r2SCAN meta-GGA gives the (10-12) surface of ZrSn2O6 in P-31m a surface energy σ of 1.31 J/m².